DFT results

Calculations on tetragonal HfZrTi$_2$V$_2$Ru$_2$ (space group No. 115) (on the lattice of HfZrTi2Mn2Ru2) with PBEsol yield a density of states within about 0.2 eV of the Fermi level of 1.260 states/eV per atom, a spin polarisation near the Fermi level of -21.91 %, a shear modulus (Hill average) of 72.07 GPa, a Young's modulus (Hill average) of 192.0 GPa, an elastic constant C11 of 282.8 GPa and an elastic constant C12 of 155.2 GPa.

Calculations on rhombohedral SrLu$_2$HfO$_6$ (space group No. 148) with MACE-MPA-0+D3(BJ) (machine-learned potential) yield a formation energy of -3.62 eV/atom.

With r²SCAN+SOC, we obtain for tetragonal LaCdIn$_5$ (space group No. 123) a formation energy of -0.32 eV/atom.

Calculations on tetragonal Ge$_4$SSe$_2$Te (space group No. 121) with r²SCAN-L yield a density of states within about 0.2 eV of the Fermi level of 0.409 states/eV per atom.

With PBEsol, we obtain for Ti4B3C (space group Pm-3m) a Poisson's ratio (Hill average) of 0.263, a longitudinal speed of sound in a polycrystal of 8.887 km/s, a transverse speed of sound in a polycrystal of 5.043 km/s and an elastic Debye temperature of 752.7 K.

Calculations on orthorhombic Hf$_3$NbO$_8$ (space group No. 65) (-2% uniaxial strain along [001]) with MACE-MPA-0 (machine-learned potential) yield a volume of 10.8 Å³/atom.

Calculations on monoclinic Mg$_2$IrO$_4$ (space group No. 10) with HSE06 yield a formation energy of -1.68 eV/atom.

Calculations on rhombohedral Ba$_3$NiO$_4$ (space group No. 167) (+0.5% biaxial strain in the (0001) plane) with HSE06 yield a computed band gap of 3.44 eV.

With optPBE-vdW, we obtain for hexagonal Ti$_3$Ru$_2$Mg$_3$ (space group No. 189) a density of states within about 0.2 eV of the Fermi level of 0.909 states/eV per atom.

With MACE-MPA-0 (machine-learned potential), we obtain for MoMnCu6 (space group P-6m2) (remark: not the ground state) an elastic constant C44 of 43.46 GPa, a Poisson's ratio (Hill average) of 0.364, a longitudinal speed of sound in a polycrystal of 4.818 km/s, a transverse speed of sound in a polycrystal of 2.227 km/s and an elastic Debye temperature of 318.4 K.

With rev-vdW-DF2, we obtain for hexagonal TlGaSSe (space group No. 186) (+3.6% uniaxial strain along [11-20]) a volume of 26.6 Å³/atom.

With HSE06, we obtain for RbTiPO5 (space group Pna21) (at 2.5 GPa) (remark: doubtful) a mean electron effective mass of 2.00 m_e.

With r²SCAN+D3(BJ), we obtain for CSe2 (space group P42/mnm) (at 1.5 GPa) (remark: doubtful) a mean electron effective mass of 0.76 m_e.

Calculations on monoclinic C$_6$H$_3$Cl$_3$ (space group No. 15) (at 2 GPa) with HSE06+D3 yield a longest distance from H to its first shell of neighbours of 1.080 Å and a change in volume of -14.43 %.

Calculations on monoclinic Cs$_3$RhClF$_5$ (space group No. 8) with vdW-DF-cx yield a computed band gap of 1.85 eV.

Calculations on HfTa2W8 (space group C2/m) (+0.75% uniaxial strain along [001]) with HSE06 yield a volume of 16.6 Å³/atom.

With r²SCAN+D3(BJ), we obtain for Hf2NbTe6 (space group P-31m) (P-31m order with 67% unlike pairs) a lattice constant a of 6.681 Å, a lattice constant c of 6.758 Å, a density of 7.726 g/cm³ and a mean distance to the nearest neighbour of 2.834 Å.

With PBEsol, we obtain for orthorhombic ZnNi$_5$ (space group No. 65) (+1.5% uniaxial strain along [100]) a net magnetic moment of 0.33 μB/atom.

Calculations on orthorhombic Rb$_2$WClI$_2$Br$_3$ (space group No. 42) (+1% uniaxial strain along [100], other dimensions held) with HSE06 (remark: doubtful) yield a computed band gap of 0.28 eV.

With SevenNet-l3i5+D3(BJ) (machine-learned potential), we obtain for orthorhombic Cd$_3$Hg$_2$Se$_4$Te (space group No. 44) a lowest optical phonon at the zone centre (negative if imaginary) of 18.50 cm⁻¹.

Calculations on RuIrNi2Al4 (space group Pmm2) (+2.25% biaxial strain in the (001) plane) with LDA (remark: doubtful: the k-mesh, or the interpolation on it, may be too coarse) yield a density of states within about 0.2 eV of the Fermi level of 0.437 states/eV per atom.

Measurements on unstrained ZrS2 (1T, P-3m1) find a band gap of 1.68 eV. With HSE06+D3, we obtain for hexagonal ZrS$_2$ (space group No. 186) (-1% biaxial strain in the (0001) plane) a computed band gap of 1.83 eV.

Calculations on Pt5NiPdSi2 (space group I-4m2) (+1% biaxial strain in the (001) plane) with r²SCAN yield a lattice constant a of 3.927 Å, a lattice constant c of 18.60 Å, a density of 13.86 g/cm³, a mean distance to the nearest neighbour of 2.433 Å, a shortest distance from Si to its first shell of neighbours of 2.386 Å and a longest distance from Si to its first shell of neighbours of 2.416 Å.

Calculations on monoclinic Hf$_4$ZrTi$_3$O$_4$ (space group No. 8) with PBEsol yield a volume of 14.0 Å³/atom.